## sulfur atom adsorbed on the clean (100) facet of TiN, coverage of 0.86 nm⁻²
vdW-DF2 results
remark: a bond of the surface opens
d<sub>min</sub>(S_ads-Ti_surf): 2.16 angstrom